Computed values

## tetragonal scheelite BiVO₄ (I4₁/a, No. 88), neutral vanadium self-interstitial, 24-atom simulation cell
r²SCAN results
maximum host-atom displacement: 0.402 Å

## In₅BN₆ (Cm, No. 8), neutral indium self-interstitial (Inᵢ), 36-atom simulation cell
GGA-PBE results
maximum host-atom displacement: 2.187 Å